Calculated properties

When AuNiAg4 in P4/mmm is calculated with PBEsol, the volume is 15.6 Å^3/atom.
When In2SbSe in P4/mmm (on the lattice of In2SbTe) is calculated with HSE06, the computed band gap is 0.00 eV.